DFT results

When the reaction Mg-O + H2O → Mg-OH + H-O of one molecule with one Mg-O bond in CaMgSi₂O₆ with an amorphous structure (at one 2.02 Å bond picked for a low transition state and for a low product, with the attacked Mg bonded to 5 O, and the leaving O to 1 Si, 1 Mg and 1 Ca at angles of 88° and 118° to the bond) is calculated with r2SCAN+rVV10 (remark: a learned potential made the glass; other bonds change too; the attacked bond doesn't fully break; includes a lasting rearrangement of the glass), the ZPE of the transition state minus that of the free gas and the empty glass is 0.00 eV and the change in zero-point energy on reaction (from the free molecule and the empty glass) is 0.10 eV.

We ran ωB97M-V//r2SCAN+rVV10 on an inhibitor layer of bis(dimethylamino)dimethylsilane (bound by SiMe2(NMe2)2 + H* → SiC4H12N* + C2H7N) on β-Si₃N₄(0001) surface with OH and NH densities of 6.0 and 6.0 nm⁻², respectively (1.50 nm² supercell) (remark: r2SCAN+rVV10 missed its lab check on layers' densities and losses; the slab has a lower form) and found that its differential adsorption reaction energy per molecule, 0 → 0.7 molecules/nm² (negative = exothermic) is -1.27 eV, its differential adsorption reaction energy per molecule, 0.7 → 1.3 molecules/nm² (negative = exothermic) is -1.24 eV, its differential adsorption reaction energy per molecule, 1.3 → 2 molecules/nm² (negative = exothermic) is -1.29 eV and its differential adsorption reaction energy per molecule, 2 → 2.7 molecules/nm² (negative = exothermic) is 0.09 eV.

When an In vacancy with added 2 H near the interface of amorphous HfO2 on amorphous In3GaZn2O8 (3.2 Å into the amorphous In3GaZn2O8 from interface 1) is calculated with r2SCAN (remark: one site in one model; not checked against measurements), the energy change on passivation, atoms exchanged with H₂ molecules, Fermi level at midgap of amorphous In₃GaZn₂O₈ (negative if exothermic) is -4.38 eV.

When gaseous CuI2 (name: copper diiodide) is calculated with ωB97M-V//ωB97X-D3(BJ) (remark: not checked against measurements; the double hybrid and the other functionals disagree; probably a little low, as the bonds to iodine come out too short), the vertical EA is 4.13 eV and the anion vertical electron detachment energy (VEDE) is 4.25 eV.

We ran r2SCAN on r2SCAN+rVV10 geometries on an O atom (in C9H10O3Ru; bonded to C and Ru) of reacted tricarbonyl(2,3-dimethylbutadiene)ruthenium (split into C8H10O2Ru (on Ru) and CO (on Ru)) on bare Ru(0001) (coverage 0.99 per nm²) (remark: other products may be lower) and found that its ground-state q_Bader(O) is -1.13 e, its final-state Bader charge of O, including the core-hole charge is -0.76 e and its Bader electrons gained by the adsorbate upon core-hole creation (overestimates the charge transfer) is 0.97.

We ran ωB97M-V//ωB97X-D3(BJ) on the dissociative attachment process e + IrCl(PF₃)₂ → Cl + Ir(PF₃)₂⁻ in the gas phase (remark: not checked against measurements) and found that its thermochemical threshold at 0 K is 1.75 eV.

We ran optB88-vdW//r2SCAN+rVV10 on Mo(CO)6 adsorbed on a full inhibitor layer of pyrrole (bound by pyrrole → C4H4N* + ½ H2; 4.7 per nm²), less one molecule per cell, on clean W(110) (1.48 nm² supercell) (remark: not checked against measurements) and found that its molecular E_ads, negative for exothermic adsorption is -1.00 eV.

We ran r2SCAN+rVV10//rev-vdW-DF2 on loss of one F atom from adsorbed SiH₂F to the surface, forming SiH₂* and F*, on Si-terminated CoSi₂(111) (remark: not checked against measurements) and found that its ΔE_rxn (species adsorbed separately) is 0.01 eV.

We ran transition-state theory on rev-vdW-DF2//r2SCAN+rVV10 on MoO2Cl2 adsorbed on a full inhibitor layer of HCOOH (bound by HCOOH + OH* → CHO2* + H2O; 4.1 per nm²), less one molecule per cell, on amorphous SiO₂ with 4.1×10¹⁴ OH/cm² (1.45 nm² supercell) (remark: not checked against measurements; one patch of a glass that a learned potential made; the slab has a lower form; with estimated vibrations) and found that its Arrhenius activation energy of molecular desorption at 400 °C is 0.84 eV, its base-10 logarithm of the rate constant for desorption of the intact molecule in s⁻¹ at 250 °C is 9.8, its base-10 logarithm of the rate constant for desorption of the intact molecule in s⁻¹ at 400 °C is 11.7 and its base-10 logarithm of the rate constant for desorption of the intact molecule in s⁻¹ at 550 °C is 12.8.

We ran scalar-relativistic r2SCAN on an isolated system of one neutral carbon atom and one neutral sodium atom (lowest electronic state found, unrestricted calculation) and found that its expectation value of the S² operator with the atoms 1.3 Å apart is 0.76, its expectation value of the S² operator with the atoms 1.4 Å apart is 3.76, its expectation value of the S² operator with the atoms 1.5 Å apart is 3.76, its expectation value of the S² operator with the atoms 1.6 Å apart is 3.75, its expectation value of the S² operator with the atoms 1.8 Å apart is 3.75 and its expectation value of the S² operator with the atoms 2 Å apart is 3.75.

When the gas-phase dissociative electron attachment e⁻ + COI2 → CI2 + O⁻ is calculated with r2SCAN-D4//ωB97X-D3(BJ) (remark: not checked against measurements), the thermochemical threshold at 0 K is 5.96 eV.

When the O atom (of those within 4 Å) whose 1s level changes most at an O vacancy (charge 0) in amorphous In-Ga-Zn oxide (In:Ga:Zn = 3:1:1) is calculated with r2SCAN (remark: such values missed their lab check; a learned potential made the glass; some sites may ionize in a larger cell; some sites include a lasting rearrangement of the glass), the average absolute ¹⁷O quadrupole coupling constant C_Q for 16 sites is 3.05 MHz, the smallest absolute ¹⁷O quadrupole coupling constant C_Q among 16 sites is 1.00 MHz, the maximum magnitude of the ¹⁷O quadrupolar coupling constant C_Q over 16 sites is 5.28 MHz, the spread (1 s.d.) in the absolute value of the nuclear quadrupole coupling constant C_Q of ¹⁷O among 16 sites is 1.41 MHz, the size of the quadrupole coupling C_Q of ¹⁷O (mean over the 3 sites where it's bonded to 3 In) is 4.84 MHz and the mean magnitude of the ¹⁷O quadrupolar coupling constant C_Q over the 3 sites coordinated by 3 In and 1 Ga is 2.40 MHz.

When gaseous LuCl (name: lutetium monochloride) is calculated with binary-encounter-Bethe (BEB) theory on Hartree-Fock orbitals with an ωB97M-V threshold (remark: not checked against measurements; Hartree-Fock's electronic state may differ from DFT's), the Maxwellian electron-impact ionization rate coefficient at Te = 2 eV is 1.1e-15 m³/s, the Maxwellian electron-impact ionization rate coefficient at Te = 3 eV is 5.3e-15 m³/s, the Maxwellian electron-impact ionization rate coefficient at Te = 5 eV is 2.2e-14 m³/s and the Maxwellian electron-impact ionization rate coefficient at Te = 10 eV is 8.1e-14 m³/s.

We ran rev-vdW-DF2 on atomic chlorine overlayer on the rhodium (111) surface (surface cell area 1.01 nm²) and found that its ΔEf per adsorbate at 8.9 nm^-2 vs. Cl₂(g), mean is -1.76 eV, its ΔEf per adsorbate at 10.9 nm^-2 vs. Cl₂(g), mean is -1.49 eV and its ΔEf per adsorbate at 11.9 nm^-2 vs. Cl₂(g), mean is -1.40 eV.

We ran DD-RSH-CAM + a hydrogenic model with r2SCAN's band mass on N on Te's site in trigonal Te in P3121 (remark: an unsure finite-size correction; spin-orbit coupling matters here, and is left out; this method missed its lab check) and found that its transition level ε(0/−1) measured from the VBM is 0.00 eV and its transition level ε(0/−1) measured down from the CBM is 0.44 eV.

We ran HSE06-D3(BJ)//r2SCAN+rVV10 on the reaction Sn* + 4 F* + Hacac(g) → Sn vacancy + SnF3(acac)(g) + HF(g) at a top Sn atom (originally bonded to 6 F) on SnF₄(001) facet (1.65 nm² surface cell) (remark: r2SCAN+rVV10 missed its lab check on which materials etch) and found that its energy of the overall reaction per atom removed is 3.58 eV.

When the gas-phase reaction e + SiCl₂(OSiH₃) → SiCl₂ + SiH₃O⁺ + 2e with rearrangement of the cation is calculated with B2GP-PLYP-D3(BJ)//ωB97X-D3(BJ) (remark: not checked against measurements), the thermochemical threshold at 0 K is 10.02 eV.

We ran ωB97X-D3(BJ) on gaseous TiCpCl⁻ (quartet, anion of: chloro(cyclopentadienyl)titanium) (remark: a ground state's spin is unsure) and found that its Hirshfeld atomic charge of Ti is -0.04 e, its cyclopentadienyl Hirshfeld charge q(Cp) is -0.53 e, its Hirshfeld atomic charge of Cl is -0.43 e, its Hirshfeld spin density on Ti is 2.47, its Hirshfeld spin on Cp is 0.48 and its Hirshfeld spin density on Cl is 0.04.

We ran ωB97M-V//r2SCAN+rVV10 on the etch step *OH + *OH → *O + H2O(g) (H2O forming from OH and a neighbouring OH; once the site has reacted with 2 HCl) on bare TiO₂ anatase (101) (1.16 nm² surface cell) (remark: not checked against measurements; the initial surface may have a lower form) and found that its ΔE‡ is 0.97 eV.

We ran scalar-relativistic r2SCAN on an isolated pair of neutral C and Si atoms (lowest electronic state found) and found that its HOMO energy at 0.3 Å is -8.94 eV, its HOMO energy at 0.35 Å is -8.27 eV, its HOMO energy at 0.4 Å is -7.67 eV, its HOMO energy at 0.45 Å is -7.24 eV, its HOMO energy at 0.5 Å is -6.98 eV and its HOMO energy at 0.6 Å is -6.82 eV.

We ran PBEsol on the Ruddlesden-Popper form of Ba₃Zr₂O₇ ((001) film at +2% biaxial strain, space group Cmcm) (remark: not checked against measurements) and found that its theoretical energy band gap is 3.02 eV.

When Zn on Si's site in diamond cubic Si in Fd-3m (in its lowest form at each charge) is calculated with HSE06, the relaxation volume for q = -1, EF at the VBM is 2.9 Å³, the ΔV_rel (q = -1, EF = EC) is 5.7 Å³, the slope of defect formation energy vs. (001) biaxial tensile strain, charge state -1, Fermi level at VBM is -22 meV/%, the rate of change of the formation energy with uniaxial-stress tensile strain along [110], q = -1, Fermi energy at the valence band edge, lowest value over orientations is -36 meV/% and the maximum strain derivative of the defect formation energy over orientations, uniaxial tension along [110], charge state -1, Fermi level at the VBM is 16 meV/%.

We ran detailed balance with unit sticking on rev-vdW-DF2 on SiF2 adsorbed on Si-terminated tetragonal WSi2(112) (remark: this method missed its lab check on binding energies) and found that its log₁₀ of the desorption rate coefficient in s⁻¹ at 200 °C is -1.7, its log₁₀ of the desorption rate coefficient in s⁻¹ at 300 °C is 1.5 and its log₁₀ of the desorption rate coefficient in s⁻¹ at 400 °C is 3.8.

We ran rev-vdW-DF2 on the reaction SiH* → H* + Si* on Si-terminated C54-TiSi2(111) and found that its Si–H distance in the transition state, breaking bond is 2.11 Å, its magnitude of the imaginary vibrational wavenumber at the saddle point, slab kept rigid is 593 cm-1, its net QTAIM charge on the adsorbate in the transition state is -0.38 e and its change in forward activation energy on including zero-point energy is -0.08 eV.

When a substitutional Li impurity at the Mo site in 2H-moly disulfide is calculated with HSE06 (remark: a lower state may be missing), the zero-phonon energy for hole capture at a centre of charge -2 is 0.89 eV, the lattice reorganization energy λ (h⁺ capture, initial q = -2) is 0.04 eV, the PL band maximum ħω_max for radiative capture of a VBM hole in charge state -2 is 0.84 eV and the 300 K emission peak width (FWHM) for capture of a VBM hole by the -2 charge state is 0.11 eV.

We ran r2SCAN on the Σ33 (225)[1-10] symmetric tilt grain boundary in bcc Mo (remark: this method missed its lab check) and found that its grain boundary energy is 1.783 J m-2 and its excess volume per unit interface area is 0.23 Å.

We ran HISS on interstitial Ti in monoclinic HfO2 in P21/c (net spin 0 μB at charge +4 and 1 μB at charge +3) (remark: the host also self-traps holes; such values missed their lab check) and found that its 0 K emission peak width (FWHM) for capture of a VBM hole by the +3 charge state is 0.51 eV.

When corundum (aluminum(III) oxide) is calculated with r2SCAN, the smallest eigenvalue of the on-site force-constant matrix of O is 12.8 eV/Å², the intermediate principal value of the onsite force-constant tensor Φii of the oxygen atom is 19.9 eV/Å² and the O self-force constant along the stiffest principal axis is 25.5 eV/Å².

When zinc blende AlN with In on 4.17% of the cation sites (stress-free, one quasi-random Al46In2N48 cell) is calculated with r2SCAN (remark: not checked against measurements), the lattice parameter a is 4.395 Å.

We ran r2SCAN+rVV10 on pseudomorphic rhenium on vanadium (100) (3-monolayer film) (remark: the slab's magnetism may be an artefact) and found that its work function Φ is 4.65 eV, its min. distance, first deposited layer to substrate vanadium atoms is 2.54 Å, its net Bader charge per atom of the first layer is -0.72 e, its size of the outermost atomic layer's Hirshfeld spin moment, per atom is 0.00 μB and its surface-layer d-band centre with respect to the Fermi level is -0.83 eV.

We ran HISS on self-trapped holes (a peroxide at charge +2) in amorphous InGaZnO4 of low density (5.53 g/cm³) (on atoms within a few Å of an O site at the top of the valence band, originally bonded to Ga at 2.00 Å, Zn at 2.06 Å, In at 2.08 Å, In at 2.16 Å) (remark: a learned potential made the glass; not checked against measurements, and a related check on crystals missed; a single hole may be bound too weakly; one site in one model; includes a lasting rearrangement of the glass; a lower form of another sort isn't counted) and found that its transition level ε(+2/+1) measured down from the CBM is 2.45 eV, its transition level ε(+1/0) measured down from the CBM is 2.40 eV, its transition level ε(+2/+1) measured from the VBM is 0.99 eV and its transition level ε(+1/0) measured from the VBM is 1.04 eV.

We ran HSE06-D3(BJ)//r2SCAN+rVV10 on the reaction GaCH3(g) + H* → GaH(CH3)* (insertion in a surface bond) at a surface Al atom on AlN (0001) face covered with adsorbed hydrogen (3/4 ML H, 1.00 nm² supercell) (remark: not checked against measurements; the saddle may be that of another motion) and found that its ΔE‡ (from the adsorbed state) is 1.49 eV and its relative energy of the transition state (zero = separated reactants) is -1.50 eV.